Calculated properties

Within PBE0-D3(BJ), gaseous AuMe3(PH3) is found to have a shortest Au-C distance (centre to ligand) of 2.054 Å, a longest Au-C distance (centre to ligand) of 2.118 Å, a Au-P distance (centre to ligand) of 2.320 Å, an intrinsic atomic orbital charge on the central Au of 0.92 e and a Bader charge on the central Au of 0.33 e.
gaseous AuMe(CNMe)⁺ (doublet, cation of: methyl(methyl isocyanide)gold) was studied in ωB97X-D3(BJ), where its shortest Au-C distance (center to ligand) equals 2.041 Å, its longest Au-C distance (center to ligand) equals 2.130 Å and its C-Au-C angle equals 180 degrees.